| Formula | Symmetry | Method | Drude plasma frequency [eV] | Fermi velocity vF (rms) [×10⁶ m/s] | Total density of states at EF (spin up + spin down) [per eV per atom] | Dimensionless electron–phonon coupling (EPC) strength λ | Electron-phonon coupling parameter for transport | Energy below which phonons contribute 50% of the transport coupling constant λtr [meV] |
|---|---|---|---|---|---|---|---|---|
| Ca5YZn6 | Cmmm | r²SCAN | 4.8 | 0.59 | 0.60 | 0.45 | 0.49 | 9.6 |